Computed values

## Gd-Hg compound GdHg, (110)-oriented slab, with a thickness of about 13 Å
HSE06 hybrid DFT results
N(E) within ~0.2 eV of E$_F$: 0.541 states/eV per atom
spin polarization ratio near the Fermi energy: 22.67 %
maximum spin magnetic moment on a single atom: 7.475 Bohr magnetons

## iron palladium antimonide FePdSb$_4$ in P2$_1$/c, no. 14, (001) surface, slab thickness = 12.8 Å
r2SCAN meta-GGA results
N(E) within ~0.2 eV of E$_F$: 0.484 states/eV per atom

## (010)-oriented SmAsTe surface in Pnma, no. 62, slab thickness = 8.1 Å
DFT (PBEsol) results
N(E) within ~0.2 eV of E$_F$: 2.965 states/eV per atom
spin polarization ratio near the Fermi energy: 98.01 %
maximum spin magnetic moment on a single atom: 5.571 Bohr magnetons

## HfTiTe4 in Imma, (110) surface, 8.3 Å film
WC results
N(E) within ~0.2 eV of E$_F$: 0.177 states/eV per atom

## Mg-Hf-Ag compound Mg$_5$HfAg$_4$ in P4/mmm, no. 123, (110) surface, slab thickness = 8.9 Å
r2SCAN+SOC results
N(E) within ~0.2 eV of E$_F$: 0.518 states/eV per atom

## titanium tantalum oxide TiTaO$_4$, (010)-oriented slab, film thickness ~11 Å, plane indexed on the ordered lattice, Se replacing the outermost O atoms
r2SCAN meta-GGA results
N(E) within ~0.2 eV of E$_F$: 0.141 states/eV per atom
spin polarization ratio near the Fermi energy: 97.63 %
maximum spin magnetic moment on a single atom: 0.772 Bohr magnetons

## CoAl3 in P63/mmc, (0001) surface, 3.7 Å film
HSE06 hybrid DFT results
N(E) within ~0.2 eV of E$_F$: 0.466 states/eV per atom
spin polarization ratio near the Fermi energy: 1.56 %
maximum spin magnetic moment on a single atom: 1.453 Bohr magnetons

## Co-Au-Sn compound Co$_3$AuSn$_2$ in P$\bar{3}$m1, no. 164, (10$\bar{1}$0) surface, slab thickness = 14.9 Å
DFT-LDA results
N(E) within ~0.2 eV of E$_F$: 1.136 states/eV per atom
spin polarization ratio near the Fermi energy: -34.97 %
maximum spin magnetic moment on a single atom: 1.387 Bohr magnetons

## Ag8Ga in I4/mmm
HSE12s results
N(E) within ~0.2 eV of E$_F$: 0.229 states/eV per atom

## Ba-Sr-Ir-Ga compound BaSrIrGa in R3m, no. 160
DFT (PBEsol) results
N(E) within ~0.2 eV of E$_F$: 0.798 states/eV per atom
average Fermi velocity: 2.621 10⁵ m/s
G$_H$: 6.91 GPa
isotropic Young's modulus in the Voigt–Reuss–Hill (VRH) scheme: 18.93 GPa
C$_{11}$: 61.34 GPa
C$_{12}$: 41.23 GPa

## Sc-Zr-Pd compound Sc$_4$ZrPd$_5$ in P4/mmm, no. 123, (110) surface, slab thickness = 9.1 Å
r2SCAN meta-GGA results
N(E) within ~0.2 eV of E$_F$: 0.699 states/eV per atom

## V-Cu compound VCu$_2$ in I4/mmm, no. 139
HISS results
N(E) within ~0.2 eV of E$_F$: 0.579 states/eV per atom
average Fermi velocity: 5.456 10⁵ m/s

## titanium molybdenum carbide Ti$_3$MoC$_3$ in Cmcm, no. 63, (001) surface, slab thickness = 8.6 Å
DFT-LDA results
N(E) within ~0.2 eV of E$_F$: 0.294 states/eV per atom

## (110)-oriented Ni$_3$AsS surface in Pmc2$_1$, no. 26, slab thickness = 9.5 Å
HSE06 hybrid DFT results
N(E) within ~0.2 eV of E$_F$: 0.407 states/eV per atom

## Co-Pd-Sn compound CoPdSn$_2$ in P$\bar{3}$m1, no. 164, (10$\bar{1}$0) surface, slab thickness = 13.6 Å
BLYP results
N(E) within ~0.2 eV of E$_F$: 0.548 states/eV per atom

## Ti-Mn-Pd compound Ti$_3$MnPd$_4$ in P4/mmm, no. 123
DFT-LDA results
N(E) within ~0.2 eV of E$_F$: 0.657 states/eV per atom